DFT results

Compound; Space group; Case; Functional; Remark; Result
Be2Si2As3P; C2; temperature: 300, mass of: Be, mass: 65.4; Boltzmann equation in the hybrid HSE06, with Be's mass set to 65.4; -; "HSE06 Boltzmann-transport mean phonon thermal conductivity at 300 K with mass substitution on one element 40.00 W/mK; κ_L along the highest-κ_L direction with one element's mass modified (BTE, HSE06, 300 K) 40.71 W/mK; smallest principal value of the HSE06 BTE lattice thermal conductivity tensor at 300 K with the mass of one element artificially altered 38.89 W/mK; ratio of maximum to minimum directional lattice thermal conductivity at 300 K from the Boltzmann transport equation with HSE06 and a modified atomic mass for one element 1.05; average isotopically pure lattice thermal conductivity at 300 K (BTE, HSE06, atomic mass of one element changed) 40.11 W/mK; average fractional linewidth Γ/ω at T = 300 K from the HSE06 phonon BTE with a fictitious mass for one atomic species 0.38 %"
TiMoN2; P63/mmc; temperature: 300; Boltzmann equation in r2SCAN; "without scattering by electrons; metallic, and in good metals electrons carry most of the heat; the lattice part leaves out scattering by electrons, so may be too high"; "orientationally averaged κ_lat at 300 K from r2SCAN 6.98 W/mK; lattice thermal conductivity along the least conductive direction at 300 K (BTE, r2SCAN) 5.56 W/mK; κ_L,max/κ_L,min at 300 K (r2SCAN, BTE) 1.38"
TlTiTaO5; Pnma; (001) surface; r2SCAN; -; γ_surf 0.26 J/m^2
hexagonal BaAl₂O₄; P6₃; -; Boltzmann equation in r2SCAN; -; "relative coherence contribution to the lattice thermal conductivity at 300 K (BTE, r2SCAN) 66.18 %; lattice thermal conductivity anisotropy κ_max/κ_min at 300 K (r2SCAN) 2.29; κ_lat along the lowest-conductivity axis (T = 300 K, r²SCAN) 0.98 W/mK; mean phonon Γ/ω (r2SCAN, 300 K) 5.5 %; average lattice thermal conductivity at 300 K from the Boltzmann transport equation with r2SCAN 1.41 W/mK"
BaCuGa; P63/mmc; spin-orbit: if heavy; isotropic Eliashberg theory in r2SCAN; -; superconducting critical temperature T_c (isotropic Migdal–Eliashberg, r2SCAN, with any spin–orbit coupling correction) 2.2 K
orthorhombic Nb₂BN; Cmcm; -; isotropic Eliashberg theory in r2SCAN; -; isotropic Eliashberg T_c (r2SCAN) 3.4 K
rhombohedral Sc₂BiAs; R3̄m; -; r2SCAN+rVV10; -; "ρ 6.65 g/cm^3; energy above the lowest-energy combination of other phases 27 meV per atom; atomization energy per atom 4.72 eV atom⁻¹; total density of states (TDOS) at E_F 0.19 per eV per atom"
cubic AlSb; F4̄3m; -; an optimally tuned hybrid (PBE-based); -; "tuned amount of Fock exchange in the short range 26.8 %; spread Ω of the Wannier function used in the optimal tuning 3.85 Å²"
trigonal LiTaTeO₆; P3̄1c; temperature: 300; Boltzmann equation in r2SCAN; -; "orientationally averaged κ_lat at 300 K from r2SCAN 12.7 W/mK; lattice thermal conductivity along the least conductive direction at 300 K (BTE, r2SCAN) 10.30 W/mK; κ_L,max/κ_L,min at 300 K (r2SCAN, BTE) 1.69; mean relative phonon linewidth at 300 K (BTE, r2SCAN) 1.55 %; relative coherence contribution to the lattice thermal conductivity at 300 K (BTE, r2SCAN) 3.35 %"
Ti3MoGa2; P-3m1; -; r2SCAN; -; "width of the photon-energy range with indefinite permittivity 0.00 eV; chroma in the L*a*b* color space 1; CIE L* 79; a* (CIE 1976 L*a*b*) 0.00; colour coordinate b* -1; minimum plasma energy over polarizations 1.99 eV"
tetragonal Zr₂AlSi₂; P4/mbm; start: r²SCAN; G0W0@r2SCAN; -; "G0W0 electron lifetime at 2 eV 7.0 fs; G₀W₀ IMFP for 2 eV electrons 3.2 nm; inelastic lifetime τ of 2 eV holes in the G0W0 approximation 6.7 fs; G0W0 hole inelastic mean free path at 2 eV 2.8 nm; G₀W₀ IMFP for 5 eV electrons 0.8 nm"
tetragonal Au₄SiO₄; P4₂/n; -; r2SCAN; -; "ρ 10.96 g/cm^3; energy above the lowest-energy combination of other phases 215 meV per atom; atomization energy per atom 4.15 eV atom⁻¹"